DFT results

## K₂As₂P (space group #69)
r2SCAN+rVV10 results
energy offset between the first and second valence bands: 0.64 eV

## BaAg2GeTeSe3 (space group P1)
r2SCAN+rVV10 results
energy offset between the first and second valence bands: 1.51 eV

## C₆H₉N₁₅O₄ (space group #2)
r2SCAN+rVV10 results
energy offset between the first and second valence bands: 0.27 eV

## Sr₆S₅ (space group #12)
r2SCAN+rVV10 results
energy offset between the first and second valence bands: 2.98 eV

## TbPm₂K₃S₆ (space group #12)
r2SCAN+rVV10 results
energy offset between the first and second valence bands: 0.00 eV

## Ba2Ga2SiO7 (space group P21)
r2SCAN meta-GGA results
energy offset between the first and second valence bands: 0.04 eV

## Ga₂InRbCl₈ (space group #147)
r2SCAN+rVV10 results
energy offset between the first and second valence bands: 1.23 eV

## La4As2O4S5 (space group P1)
r2SCAN meta-GGA results
energy offset between the first and second valence bands: 0.68 eV

## LiBiSnTe3 (space group P3m1)
r2SCAN+rVV10 results
energy offset between the first and second valence bands: 1.15 eV

## V₂ScBiO₈ (space group #164)
r2SCAN meta-GGA results
energy offset between the first and second valence bands: 0.63 eV

## HgCaRb₂F₆ (space group #225)
r2SCAN meta-GGA results
energy offset between the first and second valence bands: 0.00 eV

## ordered Rb₂Te₀.₅S₀.₅ (space group #123)
r2SCAN+rVV10 results
energy offset between the first and second valence bands: 0.00 eV

## AlBa₂H₇ (space group #15)
r2SCAN meta-GGA results
energy offset between the first and second valence bands: 0.00 eV

## C₃H₃F₃LiNO₃S (space group #14)
r2SCAN+rVV10 results
energy offset between the first and second valence bands: 0.00 eV

## InTlPo₂ (space group #140)
r2SCAN+rVV10 results
energy offset between the first and second valence bands: 0.37 eV

## LiMoO2(PO4) (space group Pbcn)
r2SCAN meta-GGA results
energy offset between the first and second valence bands: 0.00 eV

## KFr₂Br₃ (space group #164)
r2SCAN+rVV10 results
energy offset between the first and second valence bands: 0.00 eV

## C₉H₁₃N₃O₃ (space group #2)
r2SCAN+rVV10 results
energy offset between the first and second valence bands: 0.00 eV

## ordered Rb₁.₅K₀.₅TlBr₃ (space group #12)
r2SCAN+rVV10 results
energy offset between the first and second valence bands: 0.00 eV

## Ta₃TeI₄Br₃ (space group #156)
r2SCAN+rVV10 results
energy offset between the first and second valence bands: 0.00 eV

## AgC₂O₂ (space group #14)
r2SCAN+rVV10 results
energy offset between the first and second valence bands: 0.13 eV

## C18H17BrOTi (space group P-1)
r2SCAN+rVV10 results
energy offset between the first and second valence bands: 0.00 eV

## NaLi2Sb (space group Fm-3m)
r2SCAN meta-GGA results
energy offset between the first and second valence bands: 0.00 eV

## ordered K₀.₅Na₀.₅BiTi₂O₆ (space group #38)
r2SCAN meta-GGA results
energy offset between the first and second valence bands: 0.11 eV